Calculated properties

CuGa3P2Te2 (P-4m2); DFT-PBEsol; calculated energy band gap 0.28 eV
CsMgAuS2 (Cmme); DFT-r2SCAN; mean clamped-ion dielectric constant 4.348; long-wavelength index of refraction (isotropic average) 2.085